{"compound": "Al6CoPt2Ru", "space_group": "P3m1", "method": "AM05", "energy of formation [eV per atom]": -0.7}
{"compound": "Ag2GaPdSc4", "space_group": "R-3m", "method": "r2SCAN-L", "energy of formation [eV per atom]": -0.5}
{"compound": "HfSe3TeV", "space_group": "Pm", "method": "r2SCAN+rVV10", "energy of formation [eV per atom]": -1.0}
{"compound": "AuCsF4", "space_group": "P4/mmm", "method": "r2SCAN+rVV10", "remark": "doubtful: it includes the strain energy of another functional's geometry", "energy of formation [eV per atom]": -1.8}
{"compound": "BiMnO3", "space_group": "Pm-3m", "method": "DFT (LDA)", "remark": "doubtful: it includes the strain energy of another functional's geometry", "energy of formation [eV per atom]": -1.7}
{"compound": "Al2AsGa2Sb3", "space_group": "P3m1", "method": "PET-OMat-S (machine-learned potential)", "energy of formation [eV per atom]": -0.2}
{"compound": "C7H4Cl2O", "space_group": "P21", "method": "SevenNet-l3i5+D3(BJ) (machine-learned potential)", "remark": "doubtful: it relaxed to a cell whose proportions differ from the given one's by over 8%", "energy of formation [eV per atom]": -0.2}
{"compound": "F4H2K3Sc", "space_group": "C2/m", "method": "DFT-PBEsol", "energy of formation [eV per atom]": -2.3}
{"compound": "Al3As3InP", "space_group": "Pmm2", "method": "BEEF-vdW", "energy of formation [eV per atom]": -0.4}
{"compound": "HfSi3Ti2", "space_group": "P-1", "method": "DFT-r2SCAN", "energy of formation [eV per atom]": -0.8}
{"compound": "Co4CuNi2Pt", "space_group": "P4mm", "method": "vdW-DF-cx", "remark": "doubtful: it includes the strain energy of another functional's geometry", "energy of formation [eV per atom]": 0.1}
{"compound": "BiNa2Rb", "space_group": "Fm-3m", "method": "WC", "energy of formation [eV per atom]": -0.4}
{"compound": "LaRu4Sb12", "space_group": "Im-3", "method": "PET-OMat-S (machine-learned potential)", "energy of formation [eV per atom]": -0.3}
{"compound": "Nb2TaTiW4", "space_group": "C2/m", "method": "DFT-r2SCAN", "energy of formation [eV per atom]": 0.0}
{"compound": "CoNbRu2", "space_group": "Pmm2", "method": "DFT-HSE06", "energy of formation [eV per atom]": 0.0}
{"compound": "Au2Ag3", "space_group": "I4/mmm", "method": "MS-PBEl", "energy of formation [eV per atom]": -0.1}
{"compound": "NbPt3S4Se4", "space_group": "P-6m2", "method": "rev-vdW-DF2", "energy of formation [eV per atom]": -0.2}
{"compound": "CoRh2", "space_group": "C2/m", "method": "DFT (LDA)", "remark": "doubtful: it includes the strain energy of another functional's geometry", "energy of formation [eV per atom]": 0.1}
{"compound": "Ag4AlZn5", "space_group": "P4/mmm", "method": "LAK", "remark": "doubtful: it includes the strain energy of another functional's geometry", "energy of formation [eV per atom]": 0.1}
{"compound": "Fe7Ge", "space_group": "I4/mmm", "method": "DFT-PBEsol", "energy of formation [eV per atom]": 0.0}
{"compound": "Au4Ca3Nb", "space_group": "P4/mmm", "method": "PET-MAD-S 1.6 (machine-learned potential)", "energy of formation [eV per atom]": -0.5}
{"compound": "C3MoNbTi2", "space_group": "Cm", "method": "DFT-PBEsol", "energy of formation [eV per atom]": -0.7}
{"compound": "B3InP4", "space_group": "Cm", "method": "DFT-r2SCAN", "energy of formation [eV per atom]": 0.0}
{"compound": "CaSe2Te", "space_group": "P4mm", "method": "RPA@r2SCAN", "remark": "doubtful: it includes the strain energy of another functional's geometry", "energy of formation [eV per atom]": -0.9}
{"compound": "H8N2S2Si4", "space_group": "C2/c", "method": "r2SCAN+rVV10", "energy of formation [eV per atom]": -0.2}
{"compound": "CuNi2Sn", "space_group": "P4/mmm", "method": "DFT (LDA)", "energy of formation [eV per atom]": -0.2}
{"compound": "C8Si5Ta3", "space_group": "P3m1", "method": "SevenNet-l3i5 (machine-learned potential)", "energy of formation [eV per atom]": -0.1}
{"compound": "Ti5NbRu6", "space_group": "Immm", "method": "PET-OMAD-S (machine-learned potential)", "energy of formation [eV per atom]": -0.7}
{"compound": "P2Pt10SnTi", "space_group": "I4/mmm", "method": "DFT-r2SCAN", "energy of formation [eV per atom]": -0.6}
{"compound": "Mg7Sn", "space_group": "P-6m2", "method": "LAK", "energy of formation [eV per atom]": 0.0}
{"compound": "IrLaPtSi2", "space_group": "P4/nmm", "method": "DFT-HSE06", "energy of formation [eV per atom]": -1.3}
{"compound": "BrC3F3N2S3", "space_group": "P21/m", "method": "rVV10", "energy of formation [eV per atom]": -0.4}